DFT results

* aluminum nitride, point defect Li_Al, charge +1, spin 3/2, about C3v symmetry, nucleus: Li with 4 N at 2.01 to 2.10 Å, part of the defect, 2.09 Å from the atom with the most spin: HSE06 hybrid DFT isotropic ⁷Li hyperfine coupling a -1.99 MHz, axial ⁷Li hyperfine coupling b (A∥ = a + 2b) -1.08 MHz, quadrupole coupling eQVzz/h of ⁷Li 0.15 MHz, net spin on the atom (in its Voronoi cell) 0.129 electrons, net s spin on the atom (in its PAW sphere) -0.001 electrons, net p spin on the atom (in its PAW sphere) 0.019 electrons